DFT results

Calculations on a (110)-oriented surface of TiMo2Al intermetallic in No. 216 (film 6.6 angstroms in thickness) with vdW-DF-cx yield a work function of 4.24 eV.
With DFT-r2SCAN, we obtain for the (100) surface of YNi2B2C in I4/mmm (5.3 Å film) a work function of 4.04 eV.
Calculations on a slab model of the (110) surface of ErPd2Sn intermetallic (about 9 Å thick, with lithium in place of the outermost erbium) with DFT-r2SCAN yield a work function of 3.86 eV.
Calculations on a (10-10)-oriented surface of Y2ZrIr3 intermetallic in No. 194 (film 4.9 angstroms in thickness) with DFT-HSE06 yield a work function of 3.17 eV.
Calculations on a (010)-oriented surface of ZrCoSi (zirconium cobalt silicide) in No. 11 (film 7.5 angstroms in thickness) with DFT-r2SCAN yield a work function of 4.23 eV.
With DFT-r2SCAN, we obtain for a (10-10)-oriented surface of Sc8Te (scandium telluride) in No. 189 (film 14.5 angstroms in thickness) a work function of 3.38 eV.
Calculations on a slab model of the (110) surface of Mg4AgIn5 intermetallic (about 9 Å thick, with tin in place of the outermost indium) with DFT-PBEsol yield a work function of 3.98 eV.
With DFT-r2SCAN, we obtain for a slab model of the (0001) surface of MgFe6Ge4 (magnesium iron germanide) (~13 Å thick, indexed on the ordered crystal's axes) (remark: doubtful) a work function of 4.83 eV.
Calculations on a neutral Se vacancy defect in a sheet of SbSe2 (simulation box of 48 atoms) with DFT-HSE06 yield a work function of 5.42 eV.
Calculations on a (001)-oriented surface of V2Pd3 intermetallic in No. 63 (film 8.7 angstroms in thickness) with MS-B86bl yield a work function of 4.60 eV.
With BLYP, we obtain for a (010)-oriented surface of BaAg5Zn2 intermetallic in No. 71 (film 11.4 angstroms in thickness) a work function of 2.87 eV.
With DFT-r2SCAN, we obtain for a (110)-oriented surface of Ti3MoNi2 intermetallic in No. 123 (film 8.7 angstroms in thickness) a work function of 4.31 eV.